DFT-PBEsol gives neutral V_Ru in Ba2TiRuO6 in P4/mmm (40-atom supercell, referenced to the pure elements) a formation enthalpy of 2.87 eV.
r2SCANh gives Cd2GeAs4 in Pnma a computed maximum gap around the Fermi energy of 0.801 eV and a computed E_gap (HOMO-LUMO) of 0.801 eV.